Calculated properties

We ran rSCAN on AgCrSeTe [Cm] and found that its net magnetic moment is 0.75 μB per atom. We ran DFT-LDA on CuNi3I8 (copper nickel iodide) [C2/m] and found that its net magnetic moment is 0.40 μB per atom. We ran DFT (PBEsol) on bcc iron [Im-3m] and found that its net magnetic moment is 2.14 μB per atom. Experimentally, it has a saturation moment per atom of 2.2 μB (bcc, 0 K). When a rutile vanadium dioxide(100) slab (9.2 Å film) is calculated with DFT-LDA, the net magnetic moment is 0.33 μB per atom. We ran r2SCAN meta-GGA on an ilmenite-type cobalt titanate(0001) slab (14.0 Å film) and found that its net magnetic moment is 0.60 μB per atom. When a two-dimensional crystal of NiClI [R3m] (2 layers) is calculated with MS2, the net magnetic moment is 0.67 μB per atom. We ran DFT (PBE) on the (100) surface plane of TiAu3 intermetallic [I4/mmm] (6.4 Å film) and found that its net magnetic moment is 0.00 μB per atom. We ran DFT (PBEsol) on the (11-20) surface plane of NiFe intermetallic [P-6m2] (6.2 Å film) and found that its net magnetic moment is 1.73 μB per atom.